First-principles data

formula; functional; d_max(Mo-P) within the adsorbate [Å]; d_max(F-P) within the adsorbate [Å]
Mo(PF3)6 adsorbate on Mo5Si3(110), Si-terminated; rev-vdW-DF2; 2.37; 1.58